Calculated properties

crystal & symmetry & case & method & remark & result \\
\hline
Zr4CN & Cmmm & - & HSEsol & - & lowest optical phonon at the zone centre (negative if imaginary) 77.15 cm⁻¹ \\
KSrRhH6 & F-43m & biaxial ε_∥ = +1%, (110) plane & r2SCAN+D3(BJ)-ATM & without LO-TO splitting & highest zone-center phonon frequency 1902 cm-1 \\
Ag3Ga & Pm-3m & - & SCAN & - & volume 16.7 Å³/atom \\
Ti2Sn & P63/mmc & +1.5% biaxial strain in the (0001) plane & PET-OMat-S (machine-learned potential) & without LO-TO splitting & highest zone-center phonon frequency 276 cm-1 \\
HfPd2Cu & P4/mmm & - & DFT-r2SCAN & - & formation energy -0.50 eV/atom \\
KGaGeS4 & I-4 & - & vdW-DF2 & without LO-TO splitting & highest zone-center phonon frequency 342 cm-1 \\
B3N2P & Imm2 & -1.5% biaxial strain in (100), no Poisson relaxation & GFN1-xTB (tight binding) & - & energy relative to the unstrained cell 8.425 meV/atom; mean in-plane stress, positive in tension -11.92 GPa \\
BaAu2O4 & I41/a & - & r2SCAN+D3(BJ) & - & formation energy -1.23 eV/atom \\
Ga2SbTe3Se & Cm & - & DFT-PBEsol & - & density of states within about 0.4 eV of the Fermi level 0.420 states/eV per atom; highest zone-centre vibration of the computed cell 241.0 cm⁻¹ \\
SrSnSeO6 & P312 & using the CaSnSeO6 cell parameters & DFT-HSE06 & - & calculated band gap 4.49 eV \\
Sr3InO & Pm-3m & biaxial ε_∥ = +1%, (001) plane & revTPSS & - & volume 28.3 Å³/atom \\
Hg3Zn3SeS3Te2 & Cm & - & r2SCAN+D3(BJ) & - & calculated band gap 0.42 eV \\